bare Cu(111) versus amorphous Si2N2O with 1.7 NH2, 3.4 OH and 3.4 NH per nm², initial uptake of methoxo(methyl)bis(methylcyclopentadienyl)hafnium with no inhibitor, precursor gas at 10 Pa
functional: transition-state theory on r2SCAN+rVV10 (no better than guessing on published processes)
remark: this method missed its lab check on sticking probabilities; first steps on ideal surfaces, not a film's selectivity; one patch of a glass that a learned potential made; the limits are for a further step that takes 1 s or no time; the slab has a lower form; this approach missed its lab check on selectivity; uptake on Cu(111) may be too high
lower bound on log10(r_uptake on Cu(111) / r_uptake on Si2N2O) at 150 °C: -3.2
lower bound on log10(r_uptake on Cu(111) / r_uptake on Si2N2O) at 250 °C: -2.8
lower bound on log10(r_uptake on Cu(111) / r_uptake on Si2N2O) at 350 °C: -2.2
upper limit of the log10 uptake-rate ratio Cu(111)/Si2N2O at 150 °C: 2.0
upper limit of the log10 uptake-rate ratio Cu(111)/Si2N2O at 250 °C: 2.2
upper limit of the log10 uptake-rate ratio Cu(111)/Si2N2O at 350 °C: 2.0